Computed values

GGA-PBEsol predicts that a Ga-for-Pt substitution (site 3 of 3) in Mn2Co3Pt4Ni3 (P2/m) (1 in 16) has an average DOS within approximately ±0.4 eV of the Fermi level of 1.325 states/eV per atom, a spin polarisation in the vicinity of the Fermi level of -10.31 %, a total spin moment ms of the cell of 54.35 Bohr magnetons and a largest single-site spin moment (m_max) of 3.137 Bohr magnetons.
r2SCAN+rVV10 gives a neutral Te vacancy (site 2 of 2) in Co3Te4 (R-3m) (28-atom cell, Co-rich) (remark: doubtful) an E_f of 1.00 eV.
PET-OMat-S (machine-learned potential) gives a neutral Y vacancy (site 3 of 4) in Y4MnGe8 (Pmm2) (26-atom cell, from the pure elements) an E_f of 3.84 eV.
HSE12s predicts that Pt4CuSn (C2/m) has a computed band gap Eg of 0.00 eV.
r2SCAN+D3(BJ) gives Lu2PbCl2 (R-3m) a unit-cell parameter a of 4.134 Å, a unit-cell parameter c of 27.60 Å, a density of 7.658 g cm⁻³, an average nearest-neighbor distance of 2.827 Å and a mean interlayer distance of 9.200 Å.
r²SCAN gives the (100) surface of Cs2UO4 (I4/mmm) (6.5 Å film) an electron affinity χ of 2.57 eV.
PBEsol+DMFT predicts that Cu substituting for Co in CoNi (R-3m) (12.5% Cu) has a largest local d moment surviving at long times in the paramagnet of 1.024 Bohr magnetons and a highest instantaneous on-site magnetic moment of the d electrons of 1.684 Bohr magnetons.
MS-PBEl predicts that a Si-for-Ge substitution (site 1 of 2) in Y8Ge5Te (I-4) (1 in 10) (remark: doubtful: it includes the strain energy of another functional's geometry) has a substitution energy of 0.40 eV.
GGA-PBEsol predicts that the (100) surface of LaCuAuGe2 (I-4m2) (4.3 Å film) has an electron work function of 4.12 eV.
GGA-PBEsol gives a (100)-oriented surface of In4GeS3 (I4/mmm) (8.4 Å film) an electron work function of 4.20 eV.
GGA-PBEsol gives CaMgPt2Al (I-4m2) a heat of formation of -0.85 eV atom⁻¹.
r²SCAN gives a Li-for-In substitution in corundum-type indium sesquioxide (R-3c) (6.25% Li) a total spin moment ms of the cell of 2 Bohr magnetons and a largest single-site spin moment (m_max) of 0.208 Bohr magnetons.
r²SCAN predicts that a neutral W vacancy (site 1 of 2) in Nb2W2MoC5 (P3m1) (40-atom cell) has an average outward displacement of the defect's nearest neighbors of 0.110 Å and a maximum host-atom displacement Δr_max of 0.124 Å.
r²SCAN predicts that RhAu2Zn5 (Fmmm) has an average DOS within approximately ±0.4 eV of the Fermi level of 0.267 states/eV per atom.
PET-OMat-S (machine-learned potential) gives Mo substituting for W (site 1 of 3) in NbW3Se6Te2 (Pm) (1 in 6) (remark: doubtful: it includes the strain energy of another functional's geometry) a substitution energy of -0.44 eV.
GGA-PBEsol predicts that ordered AlP0.6Sb0.4 (Imm2) has a bulk modulus B of 71 GPa.
evGW@r2SCAN predicts that HgZn4S5 (I-4) has a computed widest band gap in the vicinity of the Fermi level of 2.884 eV and a computed occupied-unoccupied gap of 2.884 eV.
Measurements on undoped MgGeP2 (sphalerite, F-43m) find a band gap of 2.0 eV. GGA-PBEsol gives a Rh-for-Mg substitution in magnesium germanium diphosphide (MgGeP2) (I-42d) (25% Rh) a computed widest band gap in the vicinity of the Fermi level of 0.277 eV and a computed occupied-unoccupied gap of 0.000 eV.
r²SCAN gives the (010) surface of IrPtGe2 (P21/m) (3.7 Å film) an electron work function of 4.91 eV.
BEEF-vdW predicts that a (010)-oriented surface of ordered Ba0.2Sr0.8O (C2/m) (7.3 Å film) has an IP of 3.37 eV.
r²SCAN gives Ni7GaP2 (I4/mmm) an average volume per atom of 11.4 A^3/atom.
HSE06 gives a (10-10)-oriented surface of uranium(V,VI) oxide (U3O8) (P-62m) (5.9 Å film) an electron affinity χ of 4.04 eV.
r²SCAN predicts that a (010)-oriented surface of V3W2Mo3 (Immm) (6.5 Å film) has an average nearest-neighbor distance of 2.627 Å, a slab thickness d between the centres of the outermost atoms of 4.341 Å and a minimum atomic pair distance r_min of 2.583 Å.
r2SCAN+rVV10 predicts that a neutral Sc vacancy in ScMnAlS4 (Imma) (28-atom cell) (remark: doubtful) has a total spin moment ms of the cell of 0.014 Bohr magnetons and a largest single-site spin moment (m_max) of 4.051 Bohr magnetons.
GGA-PBEsol gives Ni2SnSb (Pmmn) an average volume per atom of 16.7 A^3/atom.
LDA predicts that FeCo6Ni2 (Immm) (remark: doubtful: it includes the strain energy of another functional's geometry) has a heat of formation of 0.07 eV atom⁻¹.
r²SCAN predicts that a neutral Au-on-Sb antisite defect in Rb4Au2SbBi (Amm2) (32-atom cell) has an average outward displacement of the defect's nearest neighbors of -0.189 Å and a maximum host-atom displacement Δr_max of 0.303 Å.
HSE06 predicts that a neutral Ni vacancy (next to 5 Cu and 3 Ni) in Sc2Ni5Cu5 (Pmmm) (24-atom cell) has an average DOS within approximately ±0.4 eV of the Fermi level of 0.411 states/eV per atom.
r²SCAN predicts that a Ga-for-Pb substitution (8-fold site) in orthorhombic perovskite lead zirconium oxide (Pbam) (1 in 8) has a computed widest band gap in the vicinity of the Fermi level of 1.193 eV and a computed occupied-unoccupied gap of 1.193 eV.
PET-OMAD-S (machine-learned potential) predicts that Hf2In4Ga (P4/mbm) has an elastic constant C44 of 52.35 GPa, a νH of 0.250, a vL (polycrystal) of 3.882 km s⁻¹, a vt (polycrystal) of 2.240 km s⁻¹ and a Debye temperature from elastic wave velocities of 265.2 K.
Measurements on bulk MoGe2 (phase not stated) find a band gap of 0 eV (metallic, no gap). LDA predicts that a (0001)-oriented surface of molybdenum digermanide (MoGe2) (P6222) (6.7 Å film) has a computed band gap Eg of 0.00 eV.
HSE06 gives a (100)-oriented surface of CsK2OsO4 (I-4m2) (12.8 Å film) a magnetic moment of 0.12 μB per atom.